With RPBE on rescaled r²SCAN geometries (VASP), we obtain for copper on a gold site at a coherent twin boundary (CTB) on (111) in Au (gold) [Fm-3m] (remark: not checked against measurements) a segregation energy at the site closest to the fault plane (negative = bound) of 0.012 eV and a minimum segregation energy among sites near the fault, negative if attractive of 0.008 eV. With HSE06, we obtain for N on C's site next to a vacancy of C in 4H-SiC [P63mc] (on the hexagonal site of C and the quasi-cubic site of C, net spin 1 μB at charge +2 and 0 μB at charge +1) (remark: the pair isn't bound at some charges) a configuration-coordinate difference ΔQ between the q = +2 and q = +1 equilibrium geometries of 3.15 amu^½ Å and a maximum atomic displacement between charge states +2 and +1 of 0.29 Å. With TASK, we obtain for a Si vacancy near the pseudomorphic Si0.5Ge0.5/Si(001) interface (Si side of interface 1, 4.8 Å in, site bound to 4 Si) (remark: one site in one model; shallow levels aren't counted) a stable defect charge at E_F − E_V = 0, with E_V that of Si0.5Ge0.5 of 0.00 e and a lowest-energy charge state with the Fermi level at the Si0.5Ge0.5 CBM of -2 e. Calculations on Pt_Zr in ZrSi2(021) (Si-terminated, site depth 4.6 Å) (lattice constants c < a < b, Pt shifts off the site in the relaxed structure) with rev-vdW-DF2 (remark: this method missed its lab check on pure metals) yield a substitutional energy of Pt at the Zr site (μ_Pt and μ_Zr from the pure solids) of 2.75 eV. With DD-PBE0 on HSE06 geometries, we obtain for the point defect N_O in bixbyite indium oxide (charge +2, spin 1/2, about C1 symmetry, nucleus: O with 4 In at 2.09 to 2.29 Å, 3.23 Å from the atom with the most spin) a Fermi contact hyperfine coupling a_iso of ¹⁷O of -7.11 MHz, a uniaxial hyperfine constant b of the oxygen-17 nucleus (A∥ = a + 2b) of -4.57 MHz, an electric quadrupole interaction constant eQV_zz/h of O-17 of -1.45 MHz and a ∫(ρ↑ − ρ↓) dV over the atom's Voronoi cell of 0.026 electrons. With PBEsol on HSE06 geometries, we obtain for Te on P's site next to a vacancy of Ga in zinc-blende GaP [F-43m] (charge +1, spin 3/2, about C3v symmetry) (remark: the ground state is unsure; not a gapped ground state in this method) a combined contribution of all gallium atoms to the net spin magnetisation of 0.37 electrons, a combined contribution of all phosphorus atoms to the net spin magnetisation of 2.46 electrons and a combined contribution of all tellurium atoms to the net spin magnetisation of 0.17 electrons. With r²SCAN+rVV10, we obtain for the reaction O-Al(NMe2)2* + H2O → O-Al(NMe2)(OH)* + HNMe2 (co-reactant's ligand exchange; following O-H* + Al(NMe2)3 → O-Al(NMe2)2* + HNMe2; the grafted Al is bonded to one O and one OH of the surface) on α-Al2O3(0001) bearing 15.3 bridging OH per nm² (hydroxylated) (1.37 nm² supercell) a zero-point correction to the activation barrier (from an intermediate) of -0.01 eV, a change in zero-point energy from the separated reactants to the transition state of 0.07 eV, a zero-point vibrational energy (ZPVE) correction to the adsorption energy prior to reaction of 0.08 eV and a zero-point contribution to the reaction energy, with reactants and products each at infinite separation of 0.14 eV. Calculations on the reaction Al* + 3 F* + en(g) → AlF3(en)(g) (en = ethylenediamine) at the added Al atom (originally bonded to 5 F) on alpha-AlF3 (01-12) slab with one surplus AlF3 formula unit on the surface (1.92 nm² surface cell) with rev-vdW-DF2//r²SCAN+rVV10 (remark: not checked against measurements) yield an overall reaction energy, normalised to the number of atoms removed of 0.90 eV.